Simulation summary

[r2SCAN] Ti4NbMn (C2/m): elastic stiffness constant C44 = 45.0 GPa, elastic stiffness constant C55 = 51.0 GPa, elastic stiffness constant C66 = 66.0 GPa, elastic stiffness constant C15 = 3.8 GPa, elastic stiffness constant C25 = -6.4 GPa, elastic stiffness constant C35 = 0.1 GPa
[r2SCAN] TaWB (Cmcm): elastic stiffness constant C11 = 536 GPa, elastic stiffness constant C12 = 185 GPa, elastic stiffness constant C13 = 188 GPa, elastic stiffness constant C22 = 578 GPa, elastic stiffness constant C23 = 179 GPa, elastic stiffness constant C33 = 560 GPa
[r2SCAN+rVV10] Bi8Se9 (R-3m): elastic stiffness constant C11 = 83.8 GPa, elastic stiffness constant C12 = 25.6 GPa, elastic stiffness constant C13 = 22.6 GPa, elastic stiffness constant C33 = 35.1 GPa, elastic stiffness constant C44 = 20.1 GPa, elastic stiffness constant C14 = -10.8 GPa
[r2SCAN] Cu2Ga2TeSe3 (C2): elastic stiffness constant C11 = 106 GPa, elastic stiffness constant C12 = 51.7 GPa, elastic stiffness constant C13 = 37.9 GPa, elastic stiffness constant C22 = 91.2 GPa, elastic stiffness constant C23 = 51.9 GPa, elastic stiffness constant C33 = 105 GPa